AlTa7N8 (space group Fm-3m) | r2SCAN | modulus of rigidity (G): 129 GPa | Young's modulus E: 343 GPa | Poisson coefficient: 0.33 | mass per unit volume: 14.1 g/cm³ | modulus of hydrostatic compression: 338 GPa | universal anisotropy index A^U: 2.8
hexagonal Ti$_2$PdP$_2$ (space group P6$_3$/mmc, #194) | r2SCAN | modulus of rigidity (G): 32.8 GPa | Young's modulus E: 91.8 GPa | Poisson coefficient: 0.40 | mass per unit volume: 5.69 g/cm³ | modulus of hydrostatic compression: 145 GPa | universal anisotropy index A^U: 6.4
BaCu4TiO(PO4)4 (space group P4212) | r2SCAN | modulus of rigidity (G): 39.5 GPa | Young's modulus E: 102 GPa | Poisson coefficient: 0.29 | mass per unit volume: 4.21 g/cm³ | modulus of hydrostatic compression: 79.1 GPa | universal anisotropy index A^U: 1.0
tetragonal TaNbW$_4$Mo$_2$ (space group P$\bar{4}$m2, #115) | r2SCAN | modulus of rigidity (G): 123 GPa | Young's modulus E: 321 GPa | Poisson coefficient: 0.31 | mass per unit volume: 15.4 g/cm³ | modulus of hydrostatic compression: 276 GPa | universal anisotropy index A^U: 0.20
rhombohedral In$_3$O$_3$(PO$_4$) (space group R3m, #160) | r2SCAN | modulus of rigidity (G): 26.4 GPa | Young's modulus E: 73.8 GPa | Poisson coefficient: 0.40 | mass per unit volume: 5.29 g/cm³ | modulus of hydrostatic compression: 110 GPa | universal anisotropy index A^U: 1.7
rhombohedral SrB$_2$Se$_4$ (space group R$\bar{3}$, #148) | r2SCAN+rVV10 | modulus of rigidity (G): 9.7 GPa | Young's modulus E: 26.0 GPa | Poisson coefficient: 0.35 | mass per unit volume: 3.98 g/cm³ | modulus of hydrostatic compression: 23.5 GPa | universal anisotropy index A^U: 6.0
hexagonal LiHg$_3$ (space group P6$_3$/mmc, #194) | r2SCAN | modulus of rigidity (G): 7.3 GPa | Young's modulus E: 20.2 GPa | Poisson coefficient: 0.39 | mass per unit volume: 11.8 g/cm³ | modulus of hydrostatic compression: 31.2 GPa | universal anisotropy index A^U: 0.08
Pr2Ga (space group Pnma) | r2SCAN | modulus of rigidity (G): 17.9 GPa | Young's modulus E: 47.6 GPa | Poisson coefficient: 0.33 | mass per unit volume: 6.72 g/cm³ | modulus of hydrostatic compression: 46.8 GPa | universal anisotropy index A^U: 0.08
rhombohedral SrNi$_2$Al (space group R$\bar{3}$m, #166) | r2SCAN | modulus of rigidity (G): 31.0 GPa | Young's modulus E: 81.2 GPa | Poisson coefficient: 0.31 | mass per unit volume: 4.89 g/cm³ | modulus of hydrostatic compression: 67.5 GPa | universal anisotropy index A^U: 1.5
triclinic C$_7$H$_8$N$_2$O$_3$S (space group P$\bar{1}$, #2) | r2SCAN+rVV10 | modulus of rigidity (G): 7.7 GPa | Young's modulus E: 20.2 GPa | Poisson coefficient: 0.31 | mass per unit volume: 1.68 g/cm³ | modulus of hydrostatic compression: 13.8 GPa | universal anisotropy index A^U: 3.2
CuFeO3 (space group R-3) | r2SCAN+U | modulus of rigidity (G): 92.0 GPa | Young's modulus E: 241 GPa | Poisson coefficient: 0.31 | mass per unit volume: 5.70 g/cm³ | modulus of hydrostatic compression: 208 GPa | universal anisotropy index A^U: 0.04
orthorhombic CaPdBi (space group Pnma, #62) | r2SCAN | modulus of rigidity (G): 26.5 GPa | Young's modulus E: 70.2 GPa | Poisson coefficient: 0.32 | mass per unit volume: 8.14 g/cm³ | modulus of hydrostatic compression: 63.5 GPa | universal anisotropy index A^U: 0.24
monoclinic Sc$_4$Ru$_2$Sn$_5$ (space group P2/m, #10) | r2SCAN | modulus of rigidity (G): 44.7 GPa | Young's modulus E: 114 GPa | Poisson coefficient: 0.27 | mass per unit volume: 6.90 g/cm³ | modulus of hydrostatic compression: 82.0 GPa | universal anisotropy index A^U: 0.08
cubic Mg$_2$Cu$_6$Ga$_5$ (space group Pm$\bar{3}$, #200) | r2SCAN | modulus of rigidity (G): 53.7 GPa | Young's modulus E: 138 GPa | Poisson coefficient: 0.29 | mass per unit volume: 7.03 g/cm³ | modulus of hydrostatic compression: 108 GPa | universal anisotropy index A^U: 0.00
tetragonal PbZrO$_4$ (space group I4$_1$/a, #88) | r2SCAN | modulus of rigidity (G): 41.9 GPa | Young's modulus E: 116 GPa | Poisson coefficient: 0.39 | mass per unit volume: 8.24 g/cm³ | modulus of hydrostatic compression: 169 GPa | universal anisotropy index A^U: 5.6
KNaPb2Cl6 (space group R3) | r2SCAN+rVV10 | modulus of rigidity (G): 5.4 GPa | Young's modulus E: 15.0 GPa | Poisson coefficient: 0.39 | mass per unit volume: 3.78 g/cm³ | modulus of hydrostatic compression: 22.9 GPa | universal anisotropy index A^U: 1.3
tetragonal BaPt$_2$Zn$_2$ (space group I4/mmm, #139) | r2SCAN | modulus of rigidity (G): 28.1 GPa | Young's modulus E: 76.3 GPa | Poisson coefficient: 0.36 | mass per unit volume: 10.5 g/cm³ | modulus of hydrostatic compression: 89.6 GPa | universal anisotropy index A^U: 0.56
monoclinic BP$_4$S$_3$Br$_3$ (space group P2$_1$/m, #11) | r2SCAN+rVV10 | modulus of rigidity (G): 8.7 GPa | Young's modulus E: 21.3 GPa | Poisson coefficient: 0.22 | mass per unit volume: 2.82 g/cm³ | modulus of hydrostatic compression: 12.3 GPa | universal anisotropy index A^U: 0.51
Cs2CeS3 (space group Cmcm) | r2SCAN+rVV10 | modulus of rigidity (G): 6.2 GPa | Young's modulus E: 16.9 GPa | Poisson coefficient: 0.37 | mass per unit volume: 3.78 g/cm³ | modulus of hydrostatic compression: 21.2 GPa | universal anisotropy index A^U: 3.9
FePd5 (space group R32) | r2SCAN | modulus of rigidity (G): 52.9 GPa | Young's modulus E: 145 GPa | Poisson coefficient: 0.37 | mass per unit volume: 11.1 g/cm³ | modulus of hydrostatic compression: 185 GPa | universal anisotropy index A^U: 0.28
orthorhombic Sr$_4$Zn$_3$In (space group Pmm2, #25) | r2SCAN | modulus of rigidity (G): 10.9 GPa | Young's modulus E: 28.8 GPa | Poisson coefficient: 0.32 | mass per unit volume: 4.22 g/cm³ | modulus of hydrostatic compression: 26.1 GPa | universal anisotropy index A^U: 1.8
tetragonal CoNiGa$_2$ (space group P4/mmm, #123) | r2SCAN | modulus of rigidity (G): 76.9 GPa | Young's modulus E: 201 GPa | Poisson coefficient: 0.31 | mass per unit volume: 8.98 g/cm³ | modulus of hydrostatic compression: 175 GPa | universal anisotropy index A^U: 0.95
rhombohedral MgCdO$_2$ (space group R3m, #160) | r2SCAN | modulus of rigidity (G): 29.9 GPa | Young's modulus E: 82.4 GPa | Poisson coefficient: 0.38 | mass per unit volume: 5.02 g/cm³ | modulus of hydrostatic compression: 110 GPa | universal anisotropy index A^U: 2.6
orthorhombic Sr$_4$Ga$_3$Al (space group Pmm2, #25) | r2SCAN | modulus of rigidity (G): 17.6 GPa | Young's modulus E: 44.5 GPa | Poisson coefficient: 0.26 | mass per unit volume: 3.83 g/cm³ | modulus of hydrostatic compression: 30.7 GPa | universal anisotropy index A^U: 1.4